crystal  symmetry  theory  remark  result
Ti2FeIr2PdTl2  P-4m2  HSE06 hybrid DFT  -  mean atomic volume 16 Å^3/atom
PdGeTe3  C2/m  ωB97X  doubtful  photon energy at which the absorption coefficient reaches 10 μm⁻¹ 5.963 eV; power reflection coefficient at 589 nm 18.95 %; RI at 589 nm 2.542; k (589 nm) 0.000; RI at 193 nm 4.071; k (193 nm) 0.682